Co2Fe3Ni6Pd (space group Pmm2) / HSE12s (remark: doubtful: the cell isn't fully relaxed) / calculated band gap 0.00 eV
NbRu4Ta3 (space group I4/mmm), +1.6% uniaxial strain along [110] / rev-vdW-DF2 / calculated band gap 0.00 eV